Computed values

We ran LAK on r2SCAN geometries on an O atom (bonded to 3 Ga; 3.05 Å from the defect) at interstitial H (charge -1; as a hydroxyl; nearest metals Ga at 2.4 Å, Ga at 2.4 Å, Ga at 2.5 Å, In at 2.6 Å and Ga at 3.1 Å) in amorphous InGaO_x (In/Ga = 1/2) (remark: such values missed their lab check; a learned potential made the glass; metals trap two of the electrons, and in HSE06 such forms are almost never as stable as charge +1; includes a lasting rearrangement of the glass) and found that its oxygen-17 quadrupolar coupling C_Q is 5.62 MHz.
When an O atom (bonded to 2 Ga and 1 Zn at 1.82 to 2.04 Å) in amorphous GaZnO_x (Ga/Zn = 2/1) (defect-free, quenched sample 6) is calculated with DFT-r2SCAN (remark: such values missed their lab check; a learned potential made the glass), the oxygen-17 quadrupolar coupling C_Q is 5.10 MHz and the ηQ is 0.44.
We ran DFT-r2SCAN on an O atom (bonded to 1 In and 2 Ga; 2.43 Å from the defect) at an O vacancy with one H 2.3 Å away (charge -1; as H on metal; the missing O was bonded to 2 In and 2 Ga; the metals nearest to the vacant site are In at 1.8 Å, Ga at 2.2 Å, In at 2.4 Å, Ga at 2.4 Å and In at 2.8 Å) in non-crystalline In–Ga–Zn oxide with [In]:[Ga]:[Zn] = 3:2:1 (remark: such values missed their lab check; a learned potential made the glass; metals trap two of the electrons, and in HSE06 such forms are almost never as stable as charge +1) and found that its oxygen-17 quadrupolar coupling C_Q is 4.44 MHz and its ηQ is 0.32.
We ran DFT-r2SCAN on an O atom (bonded to 2 Ga and 1 Zn; 3.30 Å from the defect) at an O vacancy holding two H (charge 0; as two H on metals; the missing O was bonded to 1 Ga and 3 Zn; nearest metals Ga at 1.8 Å, Zn at 2.1 Å, Zn at 2.2 Å, Zn at 3.1 Å and Zn at 3.2 Å) in amorphous GaZnO_x (Ga/Zn = 1/2) (remark: such values missed their lab check; a learned potential made the glass; includes a lasting rearrangement of the glass) and found that its oxygen-17 quadrupolar coupling C_Q is 6.10 MHz and its ηQ is 0.14.
We ran DFT-r2SCAN on an O atom (bonded to 1 In and 2 Ga at 1.82 to 2.20 Å) in amorphous In-Ga-Zn oxide (In:Ga:Zn = 1:2:1) (defect-free, quenched sample 7) (remark: such values missed their lab check; a learned potential made the glass) and found that its oxygen-17 quadrupolar coupling C_Q is 5.64 MHz and its ηQ is 0.29.
We ran DFT-r2SCAN on an O atom (bonded to 3 Ga and 1 Zn; 3.71 Å from the defect) at an O vacancy holding one H (charge -1; as H on metal; the missing O was bonded to 1 In, 1 Ga and 2 Zn; nearest metals Zn at 1.9 Å, Zn at 2.0 Å, Ga at 2.2 Å, In at 2.2 Å and Ga at 3.4 Å) in non-crystalline In–Ga–Zn oxide with [In]:[Ga]:[Zn] = 1:4:1 (remark: such values missed their lab check; a learned potential made the glass; metals trap two of the electrons, and in HSE06 such forms are almost never as stable as charge +1; includes a lasting rearrangement of the glass) and found that its oxygen-17 quadrupolar coupling C_Q is 4.37 MHz and its ηQ is 0.30.
When an O atom (bonded to 1 In, 1 Ga and 1 Zn; 3.61 Å from the defect) at an O vacancy with two H 3.6 and 3.9 Å away (charge +2; as one H on metal and a hydroxyl; the missing O was bonded to 1 In and 3 Zn; the metals nearest to the vacant site are Zn at 1.7 Å, Zn at 2.2 Å, Zn at 2.2 Å, In at 2.5 Å and Zn at 3.0 Å) in non-crystalline In–Ga–Zn oxide with [In]:[Ga]:[Zn] = 2:1:3 is calculated with HSE06 on r2SCAN geometries (remark: such values missed their lab check; a learned potential made the glass), the oxygen-17 quadrupolar coupling C_Q is 4.35 MHz.
We ran LAK on r2SCAN geometries on an O atom (bonded to 2 In and 2 Ga; to 3 In and 1 Ga without the defect; 2.98 Å from the defect) at an O vacancy with one H 2.9 Å away (charge -1; as H on metal; the missing O was bonded to 2 In and 2 Ga; the metals nearest to the vacant site are Zn at 0.9 Å, In at 2.2 Å, In at 2.4 Å, Ga at 2.6 Å and Zn at 3.4 Å) in non-crystalline In–Ga–Zn oxide with [In]:[Ga]:[Zn] = 2:3:1 (remark: such values missed their lab check; a learned potential made the glass; metals trap two of the electrons, and in HSE06 such forms are almost never as stable as charge +1) and found that its oxygen-17 quadrupolar coupling C_Q is 2.56 MHz.
We ran LAK on r2SCAN geometries on an O atom (bonded to 1 In and 2 Ga; 3.99 Å from the defect) at an O vacancy holding two H (charge +2; as one H on metal and a hydroxyl; the missing O was bonded to 1 In and 2 Ga; nearest metals Ga at 1.8 Å, Ga at 1.9 Å, In at 2.5 Å, Ga at 3.2 Å and Ga at 3.6 Å) in amorphous InGaO_x (In/Ga = 1/5) (remark: such values missed their lab check; a learned potential made the glass) and found that its oxygen-17 quadrupolar coupling C_Q is 4.81 MHz.
We ran DFT-r2SCAN on an O atom (neighbours Ga at 1.96 Å (which has 5 O), In at 2.11 Å (6 O), In at 2.19 Å (6 O), In at 2.27 Å (5 O); 2.09 Å from the defect) at an O vacancy (charge 0; the missing O was bonded to 2 In and 2 Ga; nearest metals Ga at 1.3 Å, In at 1.9 Å, In at 2.2 Å, Ga at 2.6 Å and Ga at 3.6 Å) in amorphous InGaO_x (In/Ga = 1/1) (remark: such values missed their lab check; a learned potential made the glass; the sign means little, as η is near 1) and found that its oxygen-17 quadrupolar coupling C_Q is -3.08 MHz and its ηQ is 0.90.
We ran DFT-r2SCAN on an O atom (bonded to 2 Ga and 1 Zn; 3.10 Å from the defect) at an O vacancy with one H 3.9 Å away (charge -1; as H on metal; the missing O was bonded to 2 Ga and 2 Zn; the metals nearest to the vacant site are Ga at 1.4 Å, Ga at 1.7 Å, Ga at 2.1 Å, Ga at 3.0 Å and Ga at 3.6 Å) in amorphous GaZnO_x (Ga/Zn = 5/1) (remark: such values missed their lab check; a learned potential made the glass; metals trap two of the electrons) and found that its oxygen-17 quadrupolar coupling C_Q is 5.93 MHz and its ηQ is 0.52.
We ran DFT-r2SCAN on an O atom (bonded to 1 Ga and 3 Zn; 3.43 Å from the defect) at interstitial H (charge -1; as H on metal; nearest metals Zn at 1.7 Å, Zn at 1.7 Å, Ga at 2.6 Å, Ga at 3.0 Å and Zn at 3.4 Å) in amorphous GaZnO_x (Ga/Zn = 1/1) (remark: such values missed their lab check; a learned potential made the glass; the structure isn't a minimum in HSE06; usually not the lowest form at this charge) and found that its oxygen-17 quadrupolar coupling C_Q is 3.19 MHz and its ηQ is 0.19.
When an O atom (bonded to 4 In; 3.31 Å from the defect) at an O vacancy with one H 3.8 Å away (charge -1; as H on metal; the missing O was bonded to 1 Ga and 2 Zn; the metals nearest to the vacant site are In at 1.6 Å, In at 1.8 Å, Zn at 1.9 Å, Zn at 3.5 Å and In at 3.6 Å) in non-crystalline In–Ga–Zn oxide with [In]:[Ga]:[Zn] = 5:1:3 is calculated with HSE06 on r2SCAN geometries (remark: such values missed their lab check; a learned potential made the glass; it may ionize in a larger cell; metals trap two of the electrons, and in HSE06 such forms are almost never as stable as charge +1), the oxygen-17 quadrupolar coupling C_Q is 2.83 MHz.
We ran HSE06 on r2SCAN geometries on an O atom (bonded to 2 In and 1 Zn at 1.93 to 2.11 Å) in non-crystalline In–Ga–Zn oxide with [In]:[Ga]:[Zn] = 2:1:2 (defect-free, quenched sample 6) (remark: such values missed their lab check; a learned potential made the glass) and found that its oxygen-17 quadrupolar coupling C_Q is 6.30 MHz.
We ran DFT-r2SCAN on an O atom (bonded to 3 In and 1 Ga; 3.60 Å from the defect) at an O vacancy holding one H (charge +1; as H on metal; the missing O was bonded to 2 Ga and 1 Zn; nearest metals Ga at 1.8 Å, Zn at 1.9 Å, Ga at 2.8 Å, Ga at 3.2 Å and In at 3.5 Å) in amorphous In-Ga-Zn oxide (In:Ga:Zn = 10:1:1) (remark: such values missed their lab check; a learned potential made the glass) and found that its oxygen-17 quadrupolar coupling C_Q is -2.55 MHz and its ηQ is 0.76.
We ran LAK on r2SCAN geometries on an O atom (bonded to 2 In and 1 Zn; 3.32 Å from the defect) at an O vacancy with one H 2.5 Å away (charge -1; as H on metal; the missing O was bonded to 4 In; the metals nearest to the vacant site are In at 1.9 Å, In at 2.0 Å, In at 2.5 Å, In at 2.7 Å and Ga at 3.6 Å) in a-InGaZnO4 (low density, 5.53 g/cc) (remark: such values missed their lab check; a learned potential made the glass; metals trap two of the electrons, and in HSE06 such forms are almost never as stable as charge +1; includes a lasting rearrangement of the glass) and found that its oxygen-17 quadrupolar coupling C_Q is 4.29 MHz.